At the LAK on r2SCAN geometries level, an O atom (bonded to 2 In and 1 Ga; 3.14 Å from the defect) at an O vacancy holding two H (charge 0; as two H on metals; the missing O was bonded to 2 In and 1 Zn; nearest metals In at 2.0 Å, In at 2.4 Å, Zn at 3.2 Å, Ga at 3.3 Å and Ga at 3.6 Å) in amorphous InGaZnO4 (remark: such values missed their lab check; a learned potential made the glass) shows a quadrupole coupling C_Q of ¹⁷O of 4.03 MHz.